SnGeSi (space group P-3m1), uniaxially strained by -2.25% along [11-20], zero transverse strain; PBEsol; ⟨d_NN⟩ 2.452 Å; minimum first-shell coordination distance d_min of Sn 2.565 Å; maximum distance from Sn to its first-shell neighbors 2.790 Å
SnPbO3 (space group Pm-3m), keeping the PbTiO3 lattice; PBEsol; ⟨d_NN⟩ 2.124 Å; mean Sn-site bond distance (CN = 6) 1.962 Å
Au3CsAsCl (space group P3m1), keeping the CsAu3PCl lattice; PBE; ⟨d_NN⟩ 2.659 Å; mean As-site bond distance (CN = 3) 2.414 Å
Ga2ScN3 (space group P63mc), on the lattice of Ga2AlN3; PBE; ⟨d_NN⟩ 1.926 Å; mean Sc-site bond distance (CN = 4) 1.999 Å
Hg3STe2 (space group P3m1), uniaxially strained by +1.5% along [0001], zero transverse strain; PBEsol; ⟨d_NN⟩ 2.696 Å; minimum first-shell coordination distance d_min of S 2.549 Å; maximum distance from S to its first-shell neighbors 2.672 Å
ordered Hf0.5Ti0.5Ge0.5Si1.5 (space group C2), [001]–[010] shear strain: +3%; LDA; ⟨d_NN⟩ 2.570 Å; minimum first-shell coordination distance d_min of Si 2.548 Å; maximum distance from Si to its first-shell neighbors 3.347 Å
Sb2GeO5 (space group Cmc2_1), [100]–[001] shear strain: +1.5%; PBEsol; ⟨d_NN⟩ 1.891 Å; minimum first-shell coordination distance d_min of O 1.763 Å; maximum distance from O to its first-shell neighbors 2.348 Å
In3GaSe4 (space group P3m1), +3.6% shear strain between [1-100] and [0001]; PBE+D3(BJ); ⟨d_NN⟩ 2.615 Å; minimum first-shell coordination distance d_min of In 2.626 Å; maximum distance from In to its first-shell neighbors 2.787 Å
MoTaS4 (space group P-6m2), (0001) biaxial strain, ε_∥ = +3%, ε_⊥ = 0; PBE+D3(BJ); ⟨d_NN⟩ 2.457 Å; minimum first-shell coordination distance d_min of Ta 2.473 Å; maximum distance from Ta to its first-shell neighbors 2.473 Å
PtCo5Fe4 (space group Cmmm), uniaxially strained by +1% along [001], zero transverse strain; PBEsol; ⟨d_NN⟩ 2.408 Å; minimum first-shell coordination distance d_min of Fe 2.381 Å; maximum distance from Fe to its first-shell neighbors 2.851 Å
Cu10LaNa (space group P6/mmm), keeping the NaLaPd10 lattice; PBEsol; ⟨d_NN⟩ 2.716 Å; mean distance between the Cu site and its first-shell neighbors 2.656 Å
B3 AlSb, uniaxially strained by -3% along [111], zero transverse strain; PBE; ⟨d_NN⟩ 2.652 Å; minimum first-shell coordination distance d_min of Sb 2.652 Å; maximum distance from Sb to its first-shell neighbors 2.678 Å
ordered In0.5Ga0.5P0.25Sb0.75 (space group R3m), keeping the In2Ga2AsSb3 lattice; PBE; ⟨d_NN⟩ 2.671 Å; mean P-site bond distance (CN = 4) 2.591 Å
GaS, sheet, +3% uniaxial strain in its plane, at right angles to a shortest lattice vector; PBE; ⟨d_NN⟩ 2.376 Å; separation of the outermost nuclei along the surface normal 4.629 Å; minimum first-shell coordination distance d_min of S 2.376 Å; maximum distance from S to its first-shell neighbors 2.399 Å; in-plane transverse strain -0.635 %
AlTiAs (space group Fdd2), (001) biaxial strain, ε_∥ = +3.6%, ε_⊥ = 0; r2SCAN; ⟨d_NN⟩ 2.717 Å; minimum first-shell coordination distance d_min of Ti 2.713 Å; maximum distance from Ti to its first-shell neighbors 2.985 Å
FeNaO2 (space group C2/m), uniaxially strained by +2% along [001], zero transverse strain; PBEsol; ⟨d_NN⟩ 2.096 Å; minimum first-shell coordination distance d_min of Na 2.369 Å; maximum distance from Na to its first-shell neighbors 2.419 Å
MoSSe (space group P-6m2), [11-20]–[1-100] shear strain: +6.75%; PBE+D3(BJ); ⟨d_NN⟩ 2.440 Å; minimum first-shell coordination distance d_min of Se 2.492 Å; maximum distance from Se to its first-shell neighbors 2.537 Å
Mo2SSe3, sheet, +3.2% uniaxial strain along a shortest lattice vector, other dimensions held; PBEsol; ⟨d_NN⟩ 2.454 Å; separation of the outermost nuclei along the surface normal 3.345 Å; minimum first-shell coordination distance d_min of Mo 2.385 Å; maximum distance from Mo to its first-shell neighbors 2.537 Å
NbTiSr2O6 (space group P4/mmm), uniaxially strained by +1.5% along [100], zero transverse strain; PBE; ⟨d_NN⟩ 2.155 Å; minimum first-shell coordination distance d_min of Sr 2.745 Å; maximum distance from Sr to its first-shell neighbors 2.942 Å
Cr3Mn3Pt2 (space group P-6m2), on the lattice of Mo3Mn3Pt2; PBEsol (remark: doubtful); ⟨d_NN⟩ 2.474 Å; mean Cr-site bond distance (CN = 12) 2.659 Å
WO3 (space group Cmcm), -1% uniaxial deformation along [100]; PBE (remark: doubtful); ⟨d_NN⟩ 1.811 Å; minimum first-shell coordination distance d_min of O 1.780 Å
In2AlAsSb2 (space group Pm), on the lattice of In2GaAsSb2; PBE; ⟨d_NN⟩ 2.671 Å; mean Al-site bond distance (CN = 4) 2.672 Å
CoNiSi4 (space group R-3m), +2% uniaxial strain along [11-20], other dimensions held; PBEsol; ⟨d_NN⟩ 2.288 Å; minimum first-shell coordination distance d_min of Si 2.253 Å; maximum distance from Si to its first-shell neighbors 2.697 Å
YLaGeI2, two-dimensional crystal, +1.5% equibiaxial in-plane strain; PBE; ⟨d_NN⟩ 3.107 Å; separation of the outermost nuclei along the surface normal 7.218 Å; minimum first-shell coordination distance d_min of Y 2.981 Å; maximum distance from Y to its first-shell neighbors 3.203 Å
W3Ta2C2N3 (space group P3m1), (0001) biaxial strain, ε_∥ = +1%, ε_⊥ = 0; PBEsol; ⟨d_NN⟩ 2.199 Å; minimum first-shell coordination distance d_min of N 2.187 Å; maximum distance from N to its first-shell neighbors 2.260 Å
ilmenite SnCdO3, (0001) biaxial strain, ε_∥ = -1.5%, ε_⊥ = 0; PBEsol; ⟨d_NN⟩ 2.073 Å; minimum first-shell coordination distance d_min of O 2.041 Å; maximum distance from O to its first-shell neighbors 2.203 Å
Nb2BO (space group R-3m), keeping the Nb2CO lattice; PBE; ⟨d_NN⟩ 2.226 Å; mean B-site bond distance (CN = 6) 2.187 Å
InCuClBr (space group Amm2); rev-vdW-DF2; ⟨d_NN⟩ 2.575 Å; lattice parameter a 3.640 Å; cell parameter along the b axis 3.726 Å; mean Cu-site bond distance (CN = 5) 2.594 Å
defect chalcopyrite Al2CdTe4, uniaxially strained by +2% along [100], zero transverse strain; PBE; ⟨d_NN⟩ 2.699 Å; minimum first-shell coordination distance d_min of Cd 2.889 Å; maximum distance from Cd to its first-shell neighbors 2.890 Å
NbBSi2 (space group R3m), on the lattice of NbBGe2; PBEsol; ⟨d_NN⟩ 2.357 Å; mean distance between the Si site and its first-shell neighbors 2.865 Å
ordered InP0.5As0.5 (space group Pmn2_1), uniaxially strained by +1% along [100], zero transverse strain; PBE; ⟨d_NN⟩ 2.606 Å; minimum first-shell coordination distance d_min of In 2.585 Å; maximum distance from In to its first-shell neighbors 2.675 Å
rock-salt SnTe (space group Fm-3m), +2.4% uniaxial strain along [110], other dimensions held; r2SCAN; ⟨d_NN⟩ 3.188 Å; minimum first-shell coordination distance d_min of Sn 3.188 Å; maximum distance from Sn to its first-shell neighbors 3.226 Å